DFT results

| Formula | Symmetry | System | Theory | Remark | Isotropic component of the tin-119 hyperfine tensor [MHz] | A_dip(¹¹⁹Sn) (A∥ = A_iso + 2A_dip) [MHz] |
|---|---|---|---|---|---|---|
| rutile SnO2 | P42/mnm | In on Sn's site next to interstitial H, charge +1, spin 1/2, about C1 symmetry, nucleus: Sn with 6 O at 2.00 to 2.17 Å, 2.17 Å from the atom with the most spin | HSE06 | the isotropic part lacks core polarization | 110 | 4.56 |